Calculated properties

When non-crystalline silicon strontium oxynitride (Si0.91Sr0.09O0.472N0.959) is calculated with r2SCAN+rVV10 (remark: a learned potential made the glass), the Cahill-Pohl minimum thermal conductivity at 300 K is 1.4 W/(m K), the Cahill-Pohl minimum thermal conductivity at high temperature is 1.8 W/(m K), the longitudinal speed of sound is 8.01 km/s and the transverse speed of sound is 4.59 km/s.